DFT results

clean RuAl(110) surface, Ru atom (bonded to 4 O, and to 2 Al and 2 Ru of the surface) of intact adsorbed RuO4, adsorbed at an areal density of 1.00/nm²; PBEsol ΔSCF on r2SCAN+rVV10 geometries (remark: not checked against measurements; partly dissociated, with a bond stretched by over 18%; at best metastable, as a reacted form is lower; less sure for a transition metal in a compound); XPS chemical shift of Ru 3d5/2 vs. Ru bonded to 4 O in RuO4(g) (adsorbate-free surface work function added): -10.50 eV